| crystal | theory | remark | substitution energy with I referenced to HI(g) − ½ H2(g) and Ni to ferromagnetic bulk Ni [eV] | segregation energy E_seg with respect to the same type of site at a depth of 5.2 Å (negative if this site is favoured) [eV] |
|---|---|---|---|---|
| I in place of one Ni atom 1.7 Å below the ferromagnetic Ni(100) surface | BEEF-vdW on rescaled rev-vdW-DF2 geometries | the same calculation in rev-vdW-DF2 missed its lab check on pure metals; a host atom moved far off its site; metastable, as the impurity lies over 1 eV lower away from the site | 2.33 | 0.10 |